Computed values

Compound	Space group	Functional	Result	experimental value
SrCdBiH	P3m1	r2SCAN	calculated energy band gap 0.83 eV	-
Na2TiO3	Cmc21	r2SCAN	density ρ 2.73 g/cc; energy relative to competing phases 34 meV atom⁻¹; E_coh 5.19 eV/atom	Na2TiO3 (phase not stated): density 3.19 g/cm³